Cu2HgSSe3Ti [Cm] ([001]–[010] shear strain: +1.5%) was studied in PBEsol, where its lowest optical phonon frequency at Γ (imaginary shown as negative) equals 33.25 cm^-1. GaAl2As3 [Imm2] (at 4 GPa) was studied in optB86b-vdW, where its calculated minimum direct band gap equals 1.705 eV. Within PBEsol, Br2CsTl [R-3m] is found to have a lowest optical phonon frequency at Γ (imaginary shown as negative) of 34.72 cm^-1, a ⟨ε∞⟩ of 3.573, a mean long-wavelength refractive index of 1.890 and a birefringence (ne − no) of -0.071. Within PBEsol, Al2As4Sr3 [C2/c] (-0.75% (100) biaxial strain) (remark: without LO-TO splitting) is found to have a highest phonon wavenumber at q = 0 (without LO–TO splitting) of 348 cm^-1. Within HSE06, Mo3V2Zr [Cmmm] (remark: doubtful: it includes the strain energy of another functional's geometry) is found to have an enthalpy of formation of 0.04 eV/atom. Within PBEsol+DMFT, GeSiTi2 [Cmmm] is found to have a max. long-lived d moment (PM state) of 0.136 μ_B, an instantaneous d-shell moment (maximum over sites) of 1.610 μ_B and a QP mass enhancement of 1.151. SrCa3N4H2 [P1] was studied in HSE06, where its DOS within ~0.4 eV of EF equals 0.182 states/eV per atom and its enthalpy of mixing ΔH_mix from the C2/c end members Sr2N2H and Ca2N2H equals 5.784 meV per atom. Within HSE06, AlIn2N4Sc [Cmmm] is found to have a cell parameter a of 6.332 Å, a unit-cell parameter b of 8.931 Å, a c of 3.182 Å, a mass density of 6.600 g cm⁻³ and an average nearest-neighbor distance of 2.183 Å.